First-principles data

a Ge dangling bond (backed by three O) with added O near the interface of GeO2 on Ge(001), 3.6 Å into the amorphous GeO2 from interface 2
functional: HSE
remark: one site in one model; shallow levels aren't counted; a lower structure may be missing; the passivant also bonds to other atoms; its rebonding leaves an atom further out short of a bond
energetically favored charge state with E_F at the VBM of germanium: 1 e
thermodynamically stable charge state for E_F at the Ge CBM: -1 e